DFT results

Formula	Space group	Case	Method	Remark	Result
Hf4S5Se2Te	Cm, monoclinic	Br_S (site 2 of 5), substituted fraction x = 1/20	r2SCAN+D3(BJ)	-	lattice constant a 25.30 Å; lattice constant b 3.700 Å; lattice constant c 6.401 Å; mean distance from the doped site to its 3 nearest neighbours 2.814 Å; change in volume per atom 0.282 %
Mg12S10TeSe	C2, monoclinic	-	optB88-vdW	doubtful: it includes the strain energy of another functional's geometry	formation energy -1.6 eV per atom
(010)-oriented AlIn2P3 surface	Cm, monoclinic	t_film = 18.3 Å	PBEsol+D3(BJ)	-	calculated smallest direct gap 1.316 eV
(100)-oriented Pt3Ti surface	I4/mmm, tetragonal	t_film = 5.8 Å	DFT-HSE06	doubtful: it includes the strain energy of another functional's geometry	surface energy 2.5 J/m²
KIO2F2 (potassium difluoroiodate)	Pca21, orthorhombic	-	vdW-DF	-	calculated smallest direct gap 4.410 eV
Cd2CaCs2S4	C2/m, monoclinic	-	DFT-PBEsol	without LO-TO splitting	highest zone-center phonon frequency 293 cm⁻¹
L12 Rh3Ti	-	W_Ti, substituted fraction x = 1/8	AM05	-	density of states within about 0.4 eV of the Fermi level 0.828 states/eV per atom
(100)-oriented double perovskite strontium copper tungstate surface	-	t_film = 5.4 Å	DFT-HSE06	-	ionization potential 6.2 eV